Calculated properties

Formula; Space group; System; Functional; Remark; Result
Hf3RhPd2Al3; P-62m; (10-10) surface, 12.4 Å film; PBEsol; -; surface formation energy 2.17 J/m2
Pt2S3; R-3m; neutral Pt vacancy (3-fold site), 40-atom cell; rVV10; -; D(E) averaged from about 0.4 eV below to about 0.4 eV above E_F 0.286 states/eV per atom
Au3Ag7In2; P3m1, No. 156; neutral gold self-interstitial, 48-atom cell, chemical potentials of the pure elements; MS1; doubtful: it includes the strain energy of another functional's geometry; formation energy 0.81 eV
ordered MgSi0.5Ge0.5O3; C2/m, No. 12; -; vdW-DF-cx; doubtful: it includes the strain energy of another functional's geometry; excess enthalpy over a mechanical mixture of Cmcm MgSiO3 and Cmcm MgGeO3 11.65 meV per atom
K2BaCd2Te4; C2/m, No. 12; -; PBEsol; -; effective mass of electrons 0.19 m₀
FrAgSnCl5F; P1; -; PET-MAD-S 1.6+D3(BJ) (machine-learned potential); doubtful: it relaxed to a cell whose proportions differ from the given one's by over 8%; formation energy -1.56 eV per atom
InGa5AlAs7; R3m, No. 160; neutral gallium vacancy defect (site 2 of 5), 42-atom cell, chemical potentials of the pure elements; PET-OMat-S (machine-learned potential); -; formation energy 3.03 eV
Mn2AlSi; I4/mmm, No. 139; (100) surface plane, 7.5-Å-thick slab; PBEsol; -; magnetization M 1.19 μB per atom
BaPdTe; P-6m2, No. 187; neutral tellurium vacancy defect (site 2 of 2), 36-atom supercell; HSE06; -; "calculated widest band gap in the vicinity of the Fermi level 0.282 eV; calculated HOMO-LUMO gap 0.282 eV"
BaAuSn; Imm2, No. 44; neutral gold vacancy defect, 24-atom cell, chemical potentials of the pure elements; SevenNet-l3i5 (machine-learned potential); -; formation energy 1.06 eV
Co2AgS4; I4_1/amd, No. 141; phosphorus substituting for sulfur, substituted fraction x = 1/16; PET-OMAD-S (machine-learned potential); -; ΔE_sub 0.69 eV
Ga2SSeTe; Cm; (010) surface, 3.9 Å film; MS1; doubtful: it includes the strain energy of another functional's geometry; surface formation energy 0.23 J/m2
Nb5Mo; P4/mmm, No. 123; (110) surface plane, 9.2-Å-thick slab; PBEsol; -; D(E) averaged from about 0.2 eV below to about 0.2 eV above E_F 1.175 states/eV per atom
2H-ScCuO2; P6_3/mmc, No. 194; rhenium substituting for scandium, doped with 25% rhenium; PBEsol+SOC; doubtful: the moment doesn't fit the electron count, so bands are partly filled on this k-mesh; "net μ_spin per cell 1.691 μ_B; largest atomic spin magnetic moment 1.475 μ_B; largest magnitude of the atomic orbital moment μ_L 0.098 μ_B"
MgHgZnTe3; Cm, No. 8; (010) surface plane, 4.5-Å-thick slab; BEEF-vdW; -; electron affinity χ 3.65 eV
Cs2Tl3Br5; C2/m, No. 12; -; r2SCAN; -; "cell parameter a 17.52 angstrom; b-axis length 4.780 angstrom; length of lattice vector c 12.46 angstrom"